Computed values

According to a mean-field microkinetic model on optB88-vdW//rev-vdW-DF2 (worse than guessing on published processes), thermal ALD of Ir on Ir(111) using CpIr(C2H4)2 and O₂ (doses: 10 Pa for 2 s then 100 Pa for 10 s, with 5 s purges) (remark: this model missed its lab check; the model has no sink for the precursor's carbon, so any that stays limits growth; self-limited growth; the outcome rests on a by-product's vapour pressure, which is very unsure) has a net Ir growth per cycle (400 °C) of 0.71 atoms/nm².